Simulation summary

Compound, Symmetry, System, Method, Result
ordered Zr3Se0.5S1.5, #38, -, HSE06 hybrid DFT, energy relative to the composition-weighted average of Zr3Se2 and Zr3S2 in their I4/mmm forms 11.47 meV per atom
wurtzite CdTe, -, "point defect Mn(Cd), 1 of 18 replaced", r2SCAN meta-GGA, net spin magnetic moment per cell 5 μB; largest single-site spin moment (m_max) 4.527 μB